{"formula": "monoclinic FeGa4NaO8", "sg": "Pm", "xc": "r²SCAN+U", "ρ [g/cm3]": 5.41, "energy relative to competing phases [meV atom⁻¹]": 17}
{"formula": "MgPNS2", "sg": "P42/mcm", "xc": "r²SCAN+rVV10", "E_form [eV/atom]": -0.66}
{"formula": "monoclinic Al3Mg3N5", "sg": "P2/m", "xc": "HSE06", "calculated minimum direct energy gap [eV]": 3.38, "ρ [g/cm3]": 3.04, "energy relative to competing phases [meV atom⁻¹]": 32, "experiment": "Al3Mg3N5 (hexagonal): density 3.05 g/cm³"}
{"formula": "orthorhombic AlN3Ti2", "sg": "Cmcm", "xc": "r²SCAN", "ρ [g/cm3]": 4.74, "energy relative to competing phases [meV atom⁻¹]": 166, "cohesive energy [eV/atom]": 6.23, "density of states at the Fermi energy [per eV per atom]": 0.23}
{"formula": "tetragonal Nd2O10V3", "sg": "I4/mmm", "xc": "r²SCAN", "remark": "4f moments left out; the magnetic order is undecided", "magnetization M [Bohr magnetons per atom]": 0.04}
{"formula": "monoclinic F2O4Ru2V", "sg": "C2/m", "xc": "r²SCAN+U", "maximum atomic magnetic moment μ_max [Bohr magnetons]": 2.19, "magnetization [T]": 0.00, "magnitude of the spin polarization at the Fermi level [%]": 0.00, "E(lowest non-FM order) − E(FM) [meV per magnetic atom]": -18}
{"formula": "monoclinic In2Sn5V3", "sg": "C2/m", "xc": "r²SCAN", "maximum atomic magnetic moment μ_max [Bohr magnetons]": 2.17, "magnetization [T]": 0.00, "magnitude of the spin polarization at the Fermi level [%]": 0.00, "E(lowest non-FM order) − E(FM) [meV per magnetic atom]": -242}
{"formula": "monoclinic CuF2MgO", "sg": "P2/m", "xc": "r²SCAN", "E_form [eV/atom]": -2.55}
{"formula": "tetradymite-type Sb2Te2Se", "sg": "R-3m", "xc": "r²SCAN+rVV10", "E_form [eV/atom]": -0.20}
{"formula": "monoclinic FeTe2Tl", "sg": "P21/c", "xc": "r²SCAN+rVV10", "bulk modulus K [GPa]": 21}
{"formula": "monoclinic Ni3SnTe4", "sg": "C2/m", "xc": "r²SCAN+rVV10", "calculated Eg [eV]": 0.00}
{"formula": "CuRu2OI6", "sg": "Cm", "xc": "r²SCAN+rVV10", "E_form [eV/atom]": -0.23}
{"formula": "hexagonal FeGe3Mn3", "sg": "P-6c2", "xc": "r²SCAN", "E_form [eV/atom]": -0.06}
{"formula": "Y5Sb3O14", "sg": "P21/m", "case": "no spin", "xc": "r²SCAN", "atomic volume [Å³ per atom]": 13.6}
{"formula": "TiCo2Be", "sg": "R-3m", "xc": "r²SCAN", "ρ [g/cm3]": 6.36, "energy relative to competing phases [meV atom⁻¹]": 130, "cohesive energy [eV/atom]": 4.70, "density of states at the Fermi energy [per eV per atom]": 0.83}
{"formula": "Mn2CoZn", "sg": "P4/mmm", "xc": "r²SCAN", "maximum atomic magnetic moment μ_max [Bohr magnetons]": 3.82, "magnetization [T]": 1.87, "magnitude of the spin polarization at the Fermi level [%]": 27, "E(lowest non-FM order) − E(FM) [meV per magnetic atom]": 8}
{"formula": "orthorhombic IrSiTa (210) surface", "sg": "Pnma", "xc": "r²SCAN", "WF [eV]": 4.74}
{"formula": "monoclinic O5Sr3Zr", "sg": "C2/m", "xc": "r²SCAN", "E_form [eV/atom]": -3.26}
{"formula": "BaCrO3", "sg": "P4/mbm", "xc": "r²SCAN", "magnetization M [Bohr magnetons per atom]": 0.00}
{"formula": "monoclinic Bi2SbTe5", "sg": "C2/m", "xc": "r²SCAN+rVV10", "E_form [eV/atom]": -0.19}
{"formula": "GaSn3As5", "sg": "P1", "xc": "r²SCAN+rVV10", "magnetization M [Bohr magnetons per atom]": 0.00}
{"formula": "CaMg2P2", "sg": "P-3m1", "xc": "HSE06", "calculated minimum direct energy gap [eV]": 3.19}
{"formula": "cubic Fe7Si", "sg": "Pm-3", "xc": "r²SCAN", "modulus of elasticity in shear [GPa]": 84, "E-modulus [GPa]": 212}
{"formula": "monoclinic HgS3Te", "sg": "P21/c", "xc": "HSE06", "calculated Eg [eV]": 2.60}
{"formula": "Ge2S3F2", "sg": "C2221", "xc": "r²SCAN+rVV10", "magnetization M [Bohr magnetons per atom]": 0.00}
{"formula": "monoclinic NbPt3Si", "sg": "C2/m", "xc": "r²SCAN", "E_form [eV/atom]": -0.57}
{"formula": "orthorhombic Al6Co5", "sg": "Immm", "xc": "r²SCAN", "remark": "the magnetic order is undecided", "maximum atomic magnetic moment μ_max [Bohr magnetons]": 0.52, "magnetization [T]": 0.00, "magnitude of the spin polarization at the Fermi level [%]": 0.00, "E(lowest non-FM order) − E(FM) [meV per magnetic atom]": -3}
{"formula": "Sc2Si2N4Se", "sg": "P21", "xc": "r²SCAN+rVV10", "calculated minimum direct energy gap [eV]": 0.64}
{"formula": "hematite (Fe2O3)", "xc": "UppASD on a fit to orders in HSE06", "Néel point adopted for the spin-dynamics calculation [K]": 1070, "highest magnon frequency at 300 K [THz]": 23.8, "magnon linewidth at the top of the spin-wave spectrum (300 K) [THz]": 1.2}
{"formula": "YZn2MoO6", "sg": "Pca21", "xc": "r²SCAN", "magnetization M [Bohr magnetons per atom]": 0.00}
{"formula": "ScMoSbO6", "sg": "C2/c", "xc": "r²SCAN+rVV10", "atomic volume [Å³ per atom]": 12.7}
{"formula": "CoZn2In", "sg": "P21", "xc": "r²SCAN", "remark": "the magnetic order is undecided", "magnetization M [Bohr magnetons per atom]": 0.39}